{"formula": "La₂Ag₄TlCd", "sg": "P4/mmm", "xc": "PBE", "density of states within about 0.2 eV of the Fermi energy [states/eV per atom]": 0.717}
{"formula": "Ag₆GaSb", "sg": "Pmm2", "case": "-2.25% [100] uniaxial strain", "xc": "PBE+D4", "density of states within about 0.2 eV of the Fermi energy [states/eV per atom]": 0.295}